Computed values

At the PBEsol on r2SCAN+rVV10 geometries level, a free-standing (101) film of 8 cation layers cut from polar orthorhombic (Pca21) HfO2 (polar axis c, bare) (remark: not checked against measurements) shows a relative energy of the parent bulk polymorph, referenced to bulk monoclinic P21/c of 60.0 meV per cation.
At the HSE06 on r2SCAN+rVV10 geometries level, an unsupported (001) nanosheet comprising 2 cationic layers of orthorhombic Pca21-ZrO$_{2}$ (polar axis ∥ c, H$_{2}$O coverage of 2 per 27 Å² cell on each face, face signs from as-cut P) (remark: not checked against measurements) shows a relative energy of the parent bulk polymorph, referenced to bulk monoclinic P21/c of 62.7 meV per cation.